When NaInFe4O8 in F-43m, cubic is calculated with DFT-PBEsol (remark: not the ground state; doubtful), the maximum spin magnetic moment on a single atom is 3.613 μB.

We ran mBJ on Ta2O5 (ditantalum pentoxide) in Cmmm, orthorhombic ((001) plane strained biaxially by +1%) (remark: doubtful) and found that its conduction-band effective mass is 0.55 m0.

We ran DFT-PBEsol on Ba2NiCdC6 in Fm-3m, cubic and found that its V/N is 15.2 Å³ per atom.

When Sn2SeTe in R-3m, rhombohedral (+3% axial strain in the [1-100] direction) is calculated with PET-OMat-S (machine-learned potential), the elastic strain energy is 2.918 meV atom⁻¹ and the uniaxial stress (tension positive) is 1.060 GPa.

When Nb3Ru2Al7 in Fmmm, orthorhombic is calculated with r²SCAN+rVV10, the computed Eg is 0.00 eV.

We ran MACE-MPA-0 (machine-learned potential) on PdPt2NiSi4 in Pm, monoclinic and found that its V/N is 14.4 Å³ per atom.

We ran MACE-MPA-0 (machine-learned potential) on GaSn11 in Cm, monoclinic ((001) plane strained biaxially by -1.6%) and found that its elastic strain energy is 3.411 meV atom⁻¹ and its average in-plane stress (tensile positive) is -1.285 GPa.

We ran DFT-PBE on NiCoB2 in P21/m, monoclinic and found that its computed Eg is 0.00 eV.

We ran r²SCAN+D3(BJ) on Mo2VReS8 in Pmm2 (+2.4% biaxial strain in the (010) plane) and found that its V/N is 18.1 Å³ per atom.

Experimentally, MnO2 (β) has a band gap of 0.26 eV (thermal gap from intrinsic conduction, intrinsic conductivity vs temperature). When MnO2 (manganese(IV) oxide) in Fd-3m, cubic is calculated with DFT-PBE, the computed Eg is 0.59 eV.

We ran DFT-PBE on WMoO6 in P4mm (+1.5% biaxial strain in the (001) plane) (remark: doubtful) and found that its lowest zone-center optical phonon frequency (negative if imaginary) is -427.7 cm⁻¹.

When RhAl3 in Pm-3m is calculated with DFT-r2SCAN (remark: without LO-TO splitting), the highest optical phonon frequency at Γ is 376 cm⁻¹.

When LiAlF4 (lithium aluminum tetrafluoride) in Cmmm, orthorhombic is calculated with SevenNet-0+D3(BJ) (machine-learned potential), the formation energy per atom is -3.35 eV per atom.

We ran MACE-MPA-0 (machine-learned potential) on Ba2RuTaO6 in P4/mmm, tetragonal and found that its V/N is 14.0 Å³ per atom.

When WNb2SnS8 in C2/m, monoclinic is calculated with DFT-PBEsol, the density of states within about 0.4 eV of the Fermi energy is 0.389 states/eV per atom.

We ran DFT-PBEsol on HgSO4 (mercury(II) sulfate) in F-43m, cubic (under an applied pressure of 2 GPa) and found that its direction-averaged hole mass mh (harmonic mean) is 5.497 m0.